First-principles data

Within PET-OMAD-S (machine-learned potential), the neutral gallium vacancy (site 1 of 3) in Sr3Ag2Ga7 [C2/m] (36-atom supercell, referenced to the pure elements) is found to have a ΔE_f of 1.33 eV. A neutral P vacancy (site 4 of 6) in InGaAl4P6 [P3m1] (48-atom cell, from the pure elements) was studied in r2SCAN meta-GGA, where its ΔE_f equals 4.52 eV. Within BEEF-vdW, Nb6RhAu [Pm-3] is found to have an average DOS within approximately ±0.4 eV of the Fermi level of 1.044 states/eV per atom. Within r2SCAN meta-GGA, Zr4C3O [Cmmm] is found to have a formation enthalpy of -1.58 eV per atom. Ba2Ca2SbBiS [I4mm] was studied in DFT (PBEsol), where its cell volume per atom equals 34.7 A^3/atom. Within DFT (PBEsol), the (100) surface of ZrAg2 [I4/mmm] (5.3 Å film) (remark: doubtful) is found to have an average DOS within approximately ±0.2 eV of the Fermi level of 0.898 states/eV per atom. Within r2SCAN meta-GGA, substitutional aluminum on the gallium site in BaPd3Ga4 [P4/mmm] (1 out of 16) is found to have a lattice parameter along the a axis of 4.381 Å, a unit-cell parameter c of 8.323 Å, an average distance from the impurity site to the 9 nearest atoms of 2.801 Å and a per-atom volume change ΔV/V_0 of -0.065 %. A (11-20) slab of VZrCN [R-3m] (6.2 Å thick) was studied in r2SCAN meta-GGA, where its γ_surf equals 2.51 J/m2. Within DFT (PBEsol), the (010) surface of Zr2Ta3Ge4 [P21/c] (10.4 Å film) is found to have a γ_surf of 2.35 J/m2. Neutral gold on the silver site in AuAg [P-3m1] (supercell size: 36 atoms, chemical potential limit: Au-rich) was studied in r2SCAN meta-GGA, where its ΔE_f equals -0.15 eV. Within HSE06 hybrid DFT, Si substituting for In in Rb2KInF6 [I4/m] (1 in 4) is found to have a calculated maximum gap around the Fermi energy of 7.335 eV and a calculated gap between the highest occupied and lowest unoccupied levels of 0.000 eV. A (110) film of Sc2RuSn (about 9 Å thick (on the ordered crystal's own axes), with Fe for the outermost Ru) was studied in r2SCAN meta-GGA (remark: doubtful), where its electron work function equals 3.83 eV. The (010) surface of YRuSi [Pnma] (8.6 Å film) was studied in BEEF-vdW (remark: doubtful: it includes the strain energy of another functional's geometry), where its γ_surf equals 1.70 J/m2. Cd2HgSe2Te [P3m1] was studied in vdW-DF3-opt1, where its calculated VBM–CBM gap equals 0.00 eV. A sheet of HfZrS2Te2 was studied in r2SCAN meta-GGA, where its lattice parameter along the a axis equals 3.821 Å, its lattice parameter b equals 6.599 Å, its average nearest-neighbor distance ⟨d_NN⟩ equals 2.658 Å, its out-of-plane distance between the outermost atoms equals 3.744 Å and its mean interatomic distance between zirconium and its 4 nearest neighbouring atoms equals 2.586 Å. A (10-10) slab of Ta2PtAl3 [P63/mmc] (8.9 Å thick) was studied in DFT (PBEsol), where its γ_surf equals 2.21 J/m2.